Calculated properties

compound; system; theory; remark; electronic adsorption energy ΔE_ads, exothermic negative [eV]
MeCHO adsorbed on α-cristobalite SiO2(101) with 2.4 OSiMe3 and 2.4 OH per nm²; intact molecule, surface coverage 0.61 nm^-2; r2SCAN+rVV10; "not checked against measurements; distant slab atoms move, so it may depend on the cell's size; one of several forms of this termination; at best metastable, as a reacted form is lower in r2SCAN+rVV10"; -0.69